Formula & System & Method & Remark & Result \\
\hline
Si(110) with a monolayer of H (one on each outermost Si atom) & etch step (*Si)(*SiH)2SiH + H(g) → (*SiH)2SiH2 + *Si• (H• breaking the Si-Si back bond), simulation cell of 1.25 nm² & r2SCAN+rVV10 & not checked against measurements & reaction energy (from the separated reactants to the product) -0.94 eV \\
a-Al$_2$O$_3$ with an OH site density of 7.2 sites/nm² & reaction Mo(CO)6 → Mo(CO)5* + CO at a full inhibitor layer of methanethiol (bound by MeSH + OH* → CH3S* + H2O; 4.5 per nm²), at a gas pressure of 10 Pa, in a 1.11 nm² simulation cell & transition-state theory on r2SCAN+rVV10 & not checked against measurements; from a constrained structure, not a true saddle; one patch of a glass that a learned potential made; the slab has a lower form; with estimated vibrations & log10 of the net rate per site in s⁻¹, ignoring competing reactions (150 °C) -26.8; log10 of the net rate per site in s⁻¹, ignoring competing reactions (250 °C) -21.6; log10 of the net rate per site in s⁻¹, ignoring competing reactions (350 °C) -18.1 \\
amorphous oxide of In and Ga in the atomic ratio 1:5 & O atom (neighbours Ga at 1.82 Å (which has 3 O), Ga at 2.04 Å (5 O), In at 2.14 Å (5 O); 3.03 Å from the defect) at an O vacancy (charge +1; the missing O was bonded to 3 Ga; nearest metals Ga at 1.8 Å, Ga at 2.2 Å, Ga at 2.4 Å, Ga at 3.4 Å and Ga at 3.5 Å) & HSE06 on r2SCAN geometries & not checked against measurements; a learned potential made the glass; this form is never the stable one in HSE06 & isotropic ¹⁷O hyperfine coupling -31.2 MHz; principal ¹⁷O hyperfine value (smallest in size) -19.5 MHz; principal ¹⁷O hyperfine value (middle in size) -19.8 MHz; principal ¹⁷O hyperfine value (largest in size) -54.2 MHz \\
unsupported 5-cation-layer HfO$_2$ ($\bar{1}$11) slab cleaved from the monoclinic P21/c phase & 4 added O (peroxo) per side per 44 Å² cell & one-shot HSE06 on r2SCAN+rVV10 orbitals and geometries & not checked against measurements; the k-mesh can miss a band edge & ionisation energy (mean of both faces) 8.34 eV; electron affinity (mean of both faces) 3.86 eV; computed band gap (counting any surface states) 4.48 eV \\
W-site Ti in amorphous WN & mean of the per-site values & r²SCAN & a learned potential made the glass & Bader charge of Ti 1.73 e; Bader volume of Ti 8.9 Å³; magnetic moment of Ti 0.0 μB; distance from Ti to its nearest atom 2.00 Å \\
gas-phase reaction SeHI → Se + HI & - & ωB97M-V//PBE0-D3(BJ) & not checked against measurements; the products need a change of spin & activation enthalpy at 298 K (one step) 219.2 kJ/mol; Gibbs energy of activation at 298 K and 1 bar (one step) 218 kJ/mol; Gibbs energy of activation at 500 K and 1 bar (one step) 217 kJ/mol; Gibbs energy of activation at 700 K and 1 bar (one step) 217 kJ/mol \\
β-Si$_3$N$_4$ (0001) with surface densities of 6.0 nm⁻² for NH$_2$ and 6.0 nm⁻² for NH & F atom (bonded to Ta; accepting an H bond from N; one of 5 alike) of intact adsorbed TaF5, 0.67 nm⁻² coverage & r2SCAN+rVV10 & - & bond length F-Ta 1.90 Å; hydrogen-bond length from H to its acceptor (accepted from N) 2.16 Å; height above the adsorbate-free surface's top heavy atom 1.8 Å \\
hydrogenated amorphous silicon carbide (SiC:H) with 42% H (modelled as Si40C44H60) & reaction Si-C + H2O → Si-OH + H-C of one molecule with one Si-C bond, at one 1.92 Å bond picked for a low transition state, with the attacked Si bonded to 1 H and 3 C, and the leaving C to 4 Si at angles of 82°, 110° and 130° to the bond & r2SCAN on r2SCAN+rVV10 geometries & barely checked against measurements; the glass is a bond-switching model; probably about 0.2 eV too low, to judge by coupled cluster on molecules & transition-state energy (relative to the free gas and the empty glass) 1.20 eV; activation barrier (from the molecule's lowest state beside the bond) 0.99 eV \\